First-principles data

Task: estimate the PBEsol result for PtNi3 (Cmmm) (+1.5% shear strain between [010] and [100]).
Answer: density of electronic states g(E) within roughly 0.2 eV on either side of the Fermi level 1.598 states/eV per atom, spin polarisation near the Fermi level -67.78 %, highest spin magnetic moment among all atomic sites 0.755 μB, total energy per atom referenced to zero strain 1.181 meV per atom and τ_shear 2.143 GPa